Q: What does r2SCAN meta-GGA give for a Zn atom (bonded to 4 O; 3.33 Å from the defect) at an O vacancy (charge 0; the missing O was bonded to 3 In; nearest metals In at 1.5 Å, In at 2.1 Å, In at 2.5 Å, Zn at 2.8 Å and Zn at 3.3 Å) in amorphous In-Ga-Zn-O (In:Ga:Zn = 4:2:3) (remark: not checked against measurements; a learned potential made the glass; with the core hole its sign may differ)?
A: The Zn 1s BE shift (initial state only) vs. mean Zn BE of the defect-free film is 0.31 eV and the ΔE_B(Zn 1s, initial state) with respect to the same site in the defect-free cell is 0.05 eV.

Q: What does r2SCAN+rVV10 give for Ni-doped polar orthorhombic Hf₀.₅Zr₀.₅O₂ (Pca2₁) with Ni on 6.25% of cation sites and charge-compensating vacancies on 3.12% of O sites (zero external stress, single Hf₁₅Zr₁₅Ni₂O₆₂ SQS cell, concerted ferroelectric switching by O migration across the cation layers via Pbcm)?
A: The mean distance moved by the anions relative to the cations is 0.757 Å and the average dynamical charge per anion along the switching path is -1.99 e.

Q: What does r2SCAN+rVV10 give for free-standing α-Al₂O₃ in the corundum structure (R-3c, (01-12) slab, thickness = 8 cation layers) (Miller indices referred to a 4.8 × 4.8 × 13.0 Å cell, 1 HCl adsorbed per 24 Å² surface cell on each side) (remark: not checked against measurements)?
A: The ⟨M–OH⟩ bond length for surface OH shared by 3 metal centers is 1.95 Å and the mean Bader charge of surface μ_3-OH is -0.90 e.

Task: estimate the r2SCAN+rVV10 result for a free-standing brookite TiO₂(001) slab with 6 cation layers (lattice allowed to relax in the film plane, areas evaluated as cut, nothing adsorbed, axes of the 9.2 × 5.4 × 5.1 Å cell) (remark: not checked against measurements; these methods wrongly put other TiO2 phases below rutile).
Answer: energy relative to bulk rutile (P42/mnm) 347.1 meV per cation and excess energy of the underlying bulk polymorph over bulk rutile (P42/mnm) -15.8 meV per cation

Q: What does rev-vdW-DF2//r2SCAN+rVV10 give for the reaction HfCl4 → HfCl3* + Cl* at a full inhibitor layer of bis(dimethylamino)dimethylsilane (bound by SiMe2(NMe2)2 → SiC6H17N2* + ½ H2; 1.2 per nm²), less one molecule per cell, on Pt(111) (clean surface) (simulation cell cross-section 1.67 nm²) (remark: not checked against measurements)?
A: The ΔE_r for forming the adsorbed products from the non-interacting reactants is -1.77 eV.

Q: What does r2SCAN+rVV10 give for a lone Ag atom on free-standing graphene with a N–O alternately co-doped double vacancy (4 rim atoms substituted) (remark: this method missed its lab check)?
A: The maximum binding energy over all sites, relative to the free atom (positive = bound) is 1.40 eV, the energy at the top of the pass-through barrier, relative to the atom far from the sheet is -0.09 eV, the adsorption energy at the most stable site relative to bulk Ag, negative if more stable than the bulk is 1.76 eV, the energy of the penetration transition state referenced to bulk Ag is 3.08 eV, the most favorable site energy, adatom on the perfect sheet as reference is -1.12 eV and the energy relative to an adatom on the pristine sheet at the transition state for passing through is 0.19 eV.

Q: What does ωB97M-V//ωB97X-D3(BJ) give for the gas-phase dissociative electron attachment e⁻ + Sc(MeCp)3 → Sc(MeCp)2 + MeCp⁻ (remark: not checked against measurements)?
A: The thermochemical threshold at 0 K is 1.39 eV.

Q: What does PBEsol on rescaled r2SCAN geometries give for a substrate-free layer, 1.15 nm thick, parallel to the (111) plane of Al [#225] (slab of 5 atomic layers, ordered F adlayer (7.3 atoms/nm²) on the top surface) (remark: not checked against measurements)?
A: The adsorption energy per F atom relative to ½ F₂ (negative = bound, no ZPE) is -4.07 eV.

Task: estimate the r2SCAN+rVV10 result for Y-doped m-HfO₂ (P21/c), 6.25 cat% Y, with 1.56% compensating O vacancies (epitaxial constraint: polar phase (001), biaxial strain +3%, orientation of lowest energy for this phase, 1 SQS, Hf₃₀Y₂O₆₃).
Answer: average Born effective charge of Y 3.90 e, average Born effective charge of Hf 5.09 e and average Born effective charge of O -2.55 e

Task: estimate the r2SCAN + T-matrix and Boltzmann transport result for a Zn atom occupying a Be lattice site (Zn_{Be}) in wurtzite BeO [#186] (neutral, defect concentration 1 × 10²⁰ cm⁻³) (remark: this method missed its lab check).
Answer: in-plane (⊥ c) lattice thermal conductivity at 300 K 168 W/m-K and κ_ph(300 K) along c 176 W/m-K

Q: What does rev-vdW-DF2 give for CH₃CNHCH₂/Ru(10-15)?
A: The Bader charge on the adsorbate (net) is -0.36 e, the work function change upon adsorption at one adsorbate per 1.35 nm² is -0.62 eV and the harmonic ν_max of the adsorbate is 3316 cm⁻¹.

Task: estimate the HSE06 hybrid DFT result for a regular Si-O bond near the boundary between an amorphous SiO₂ layer and its amorphous InGaZnO₄ underlayer (model 2) (0.8 Å into the amorphous SiO2 from interface 2, total charge 0, reaction: Si-O + H2 → Si-H + H-O) (remark: one path at one site in one model; an end point may not be fully relaxed; more than one step, with one saddle converged; not checked against measurements).
Answer: E_a,rev 0.19 eV

Task: estimate the LDA on r2SCAN+rVV10 geometries result for a missing O atom at the (010) 180° domain wall of ferroelectric orthorhombic HfO₂ (space group Pca2₁) (with the tetragonal pattern kept and the polar layers in register, at -1% biaxial strain across the polar axis, charge +2, defect at (0.25, 0.75, 0.25) of the non-polar parent's cell, 3-fold O site, one defect per 53 Å² of wall) (remark: not checked against measurements; the wall slides freely from some places; the wall is held partway through a step, so it depends on the defects' spacing; uncorrected for its images' field, which can attract the wall).
Answer: trapping energy of the defect at the domain wall, positive if attractive 0.702 eV

Q: What does transition-state theory on rev-vdW-DF2//r2SCAN+rVV10 give for (1-ethyl-1,4-cyclohexadiene)(ethylbenzene)ruthenium adsorbed on a full inhibitor layer of aniline (bound by aniline → C6H6N* + ½ H2; 4.5 per nm²), less one molecule per cell, on clean TiN(100) (simulation cell cross-section 1.78 nm²) (remark: not checked against measurements; its electronic state is in doubt; with estimated vibrations)?
A: The Arrhenius activation energy for molecular desorption (250 °C) is 0.65 eV, the log10 k_des (k_des in s⁻¹) for desorption of the intact molecule at 150 °C is 11.4 and the log10 k_des (k_des in s⁻¹) for desorption of the intact molecule at 250 °C is 12.9.

Q: What does r2SCAN ΔSCF give for a Zn atom (neighbours O at 1.89 and 1.99 Å; H at 1.57 Å; nearest metal Zn at 2.94 Å; 1.57 Å from the defect) at an O vacancy holding one H (charge +1; as H on metal; the missing O was bonded to 1 Ga and 2 Zn; nearest metals Zn at 1.8 Å, Zn at 2.6 Å, Ga at 3.5 Å, Zn at 3.6 Å and Zn at 3.6 Å) in glassy InGaZnO₄ (remark: not checked against measurements; a learned potential made the glass; includes a lasting rearrangement of the glass; without the cell's charged background, about 0.2 eV higher per unit of positive charge)?
A: The ΔE_B(Zn 2p) with respect to the pristine-film Zn average is 1.09 eV.

Task: estimate the RPBE result for Ir [#225] (relaxed [100] tensile loading at a fixed hydrostatic pressure of −2 GPa, stress and strain measured from equilibrium at that pressure) (remark: not checked against measurements; in r2SCAN an instability sets in before the peak).
Answer: theoretical tensile strength, taken at the first true-stress peak 43.8 GPa and engineering tensile strain at peak stress 22.5 %

Q: What does transition-state theory on ωB97M(2)//PBE0-D3(BJ) give for the gas-phase reaction GaCl2(NHEt) → GaHCl2 + HN=CHMe (remark: not checked against measurements)?
A: The log10[k∞(200 °C)/s⁻¹] is -5.8, the log10[k∞(300 °C)/s⁻¹] is -2.5 and the log10[k∞(400 °C)/s⁻¹] is -0.2.

Q: What does PBEsol on r2SCAN+rVV10 geometries give for Al substituting for Hf paired with an O vacancy at the 180° domain wall on (100) in polar orthorhombic (Pca2₁) HfO₂ (with the tetragonal pattern reversed and the polar layers in register, charge +1, defect at (0, 0, 0) and (-0.25, -0.25, 0.25) of the non-polar parent's cell, 3-fold O site, one defect per 51 Å² of wall, wall moving with oxygen crossing the cation plane) (remark: not checked against measurements)?
A: The pristine-wall migration barrier for the same area of wall is 0.103 eV.

Q: What does rev-vdW-DF2 give for the reaction CF3C(O)2CHC(O)CF2O* → CF2C(O)CHC(CF3)(O)O* + O* on Cu(111) (remark: not checked against measurements)?
A: The ΔE_rxn (species adsorbed separately) is 1.17 eV.

Q: What does optB88-vdW//rev-vdW-DF2 give for the reaction 8/3 MoSi2(s) + Mo(C6H6)2(g) → 11/3 MoC(s) + 16/3 SiC(s) + 3 CH4(g) (remark: this method missed its lab check, putting depositions too far uphill)?
A: The ΔE_rxn (electronic) is -6.73 eV, the thermodynamic driving force as ΔG of reaction at 200 °C, each gas at 1 bar is -8.04 eV, the thermodynamic driving force as ΔG of reaction at 300 °C, each gas at 1 bar is -8.23 eV and the thermodynamic driving force as ΔG of reaction at 400 °C, each gas at 1 bar is -8.42 eV.

Task: estimate the r2SCAN+rVV10 result for the reaction SiMe3(NMe2) → SiMe3* + NMe2* (dissociative adsorption) on bare α-quartz SiO2(0001), closed by siloxane bridges (1.44 nm² cell) (remark: may be largely strain).
Answer: new Si-O bond length in the product 1.67 Å and new N-Si bond length in the product 1.72 Å

Task: estimate the GGA-PBEsol result for Ag substituting for Ni at the Σ3 (112)[1-10] symmetric tilt grain boundary in CsCl-type NiAl (solute coverage of 1.24 nm⁻²) (remark: not checked against measurements).
Answer: segregation energy at the most favorable site relative to the corresponding bulk NiAl site, negative if segregating -0.32 eV

Q: What does r2SCAN+rVV10 give for H₂S/a-Ta₂O₅ with 4.7 surface OH groups per nm² (undissociated, 0.79 molecules/nm²) (remark: one small patch, and a learned potential made the glass; the surface is metastable, as it has a lower form)?
A: The adsorption-induced deformation energy of the surface is 0.16 eV, the adsorbate deformation energy is 0.00 eV, the interaction energy between the deformed adsorbate and the deformed surface is -0.77 eV, the E_c^nl contribution to E_ads is -0.18 eV, the zero-point vibrational energy difference upon adsorption is 0.08 eV and the highest-frequency harmonic mode of the adsorbate is 2671 cm⁻¹.

Task: estimate the optB88-vdW//PBE0-D3(BJ) result for the gas-phase reaction CH3Cl → CH3 + Cl.
Answer: enthalpy change for the reaction at 298 K 346.6 kJ/mol

Task: estimate the r2SCAN+rVV10 result for Nb substituting for Ga at the 180° domain wall on (10-10) in wurtzite GaN (IDB* boundary (zigzag), defect carrying charge +2, sheet density of one defect per 99 Å²) (remark: not checked against measurements; uncorrected for its images' field, which can attract the wall).
Answer: trapping energy of the defect at the domain wall, positive if attractive 0.203 eV and abs(ΔE) between the two domains 0.000 eV

Q: What does r2SCAN+rVV10 give for single Re atom on defective monolayer h-BN (free-standing, 4-atom vacancy: one B and its three first neighbours) (remark: this method missed its lab check; a second code binds it more weakly)?
A: The maximum binding energy over all sites, relative to the free atom (positive = bound) is 3.80 eV.

Task: estimate the ωB97M-V//ωB97X-D3(BJ) result for the gas-phase dissociative ionization e⁻ + Ti(MeCp)Br3 → TiBr3⁺ + MeCp + 2 e⁻ (remark: not checked against measurements).
Answer: thermochemical threshold at 0 K 11.97 eV

Task: estimate the r2SCAN+rVV10 with PBEsol's Born charges and ε∞ result for Ga-substituted rutile TiO₂ (8-f.u. supercell, 2 Ga_Ti, 1 oxygen vacancy) (MoO₂-clamped (110) epitaxial film, most stable arrangement identified, space group P1, ideal rutile axis convention with a ≤ b, fixed-strain monodomain values at 0 K) (remark: this method missed its lab check; for one orientation of the dopants; the cell is polar, so this may be a frozen ferroelectric's response; undoped rutile TiO2 comes out much too soft).
Answer: orientationally averaged static dielectric constant 39.1, static relative permittivity along the film normal 37.2, total (electronic + ionic) dielectric constant along a 41.0, static κ along the b axis 42.7 and c-axis static κ 33.7

Q: What does PBE0-D3(BJ)//ωB97X-D3(BJ) give for gaseous SeCl(OMe) (name: chloro(methoxo)selenium) (remark: not checked against measurements)?
A: The IP_vert is 8.91 eV, the adiabatic IE is 8.58 eV, the vertical first electron affinity is 0.19 eV, the AEA is 1.72 eV and the E(neutral) − E(anion) at the anion's equilibrium geometry is 3.36 eV.

Task: estimate the transition-state theory on optB88-vdW//r2SCAN+rVV10 (no better than guessing on published processes) result for the initial uptake of tetrakis(dimethylamido)hafnium after the inhibitor butanal (100 Pa; a layer with a one-molecule gap in each cell wherever it stays) on uncovered W(110) compared with hydroxyl-covered monoclinic ZrO₂(-111), bridging OH density 4.5 nm⁻² (precursor pressure of 10 Pa) (remark: r2SCAN+rVV10 missed its lab check on sticking probabilities; first steps on ideal surfaces, not a film's selectivity; the limits are for a further step that takes 1 s or no time; this approach missed its lab check on selectivity; uptake on W(110) may be too high; uptake on ZrO2 is rough).
Answer: lower limit of log10 of the uptake-rate ratio W(110)/ZrO₂ at 150 °C -5.0, lower limit of log10 of the uptake-rate ratio W(110)/ZrO₂ at 250 °C -6.1, lower limit of log10 of the uptake-rate ratio W(110)/ZrO₂ at 350 °C -6.8, upper estimate of log10 of the uptake rate on W(110) relative to ZrO₂ at 150 °C -2.7, upper estimate of log10 of the uptake rate on W(110) relative to ZrO₂ at 250 °C -4.3 and upper estimate of log10 of the uptake rate on W(110) relative to ZrO₂ at 350 °C -5.3

Q: What does ωB97X-D3(BJ) give for gaseous WBr4?
A: The permanent electric dipole moment (μ) is 0.01 D.

Q: What does r2SCAN+rVV10 give for the reaction Si-O + H2O → Si-OH + H-O of one molecule with one Si-O bond in MgSiO₃ with an amorphous structure (at one 1.6 Å bond of the attacked SiO4 unit, selected for low transition-state energy, the leaving O bound to 1 Si and 3 Mg at 116°, 118° and 139° from the bond) (remark: a learned potential made the glass; other bonds change too; counted from a lower form of the glass)?
A: The ΔZPE of the pre-reaction complex (vs. free molecule + bare glass) is 0.12 eV.